Calculated properties

Calculations on the gas-phase reaction NiCl2(thf) → NiCl2 + THF (thf: tetrahydrofuran) with CCSD(T)//PBE0-D3(BJ) (remark: the program warned about an electronic state) yield a bond dissociation energy at 298 K (as an enthalpy) of 107.8 kJ/mol.